First-principles data

| compound | system | functional | remark | energy relative to AbbA BccB stacking at 2 V/nm [meV per unit cell] |
|---|---|---|---|---|
| stack of two identically oriented InSe monolayers with a lateral offset midway between those of AbbA BccB and AbbA CaaC | anions in capital letters, lowest plane first, electric field D/ε0 applied along the stacking axis, positive bottom to top, atoms not allowed to move | rev-vdW-DF2 | not checked against measurements | 19.55 |